DFT results

With transition-state theory on HSE06-D3(BJ)//r2SCAN+rVV10 (no better than guessing on published processes), we obtain for the initial uptake of PH3 with no inhibitor on H/Ge(100)-(2×1) (1 H per dimer atom) vs a-SiO2 (OH density 4.1 nm⁻²) (precursor pressure of 10 Pa) (remark: r2SCAN+rVV10 missed its lab check on sticking probabilities; first steps on ideal surfaces, not a film's selectivity; one patch of a glass that a learned potential made; the limits are for a further step that takes 1 s or no time; the slab has a lower form; this approach missed its lab check on selectivity) a lower bound on log10 of the ratio of the uptake rate on H-terminated Ge to that on SiO2 at 400 °C of 2.6, a lower bound on log10 of the ratio of the uptake rate on H-terminated Ge to that on SiO2 at 500 °C of 0.5, a lower bound on log10 of the ratio of the uptake rate on H-terminated Ge to that on SiO2 at 600 °C of 0.4, an upper limit at 400 °C of log10(uptake rate on H-terminated Ge / uptake rate on SiO2) of 9.8, an upper limit at 500 °C of log10(uptake rate on H-terminated Ge / uptake rate on SiO2) of 9.7 and an upper limit at 600 °C of log10(uptake rate on H-terminated Ge / uptake rate on SiO2) of 8.7.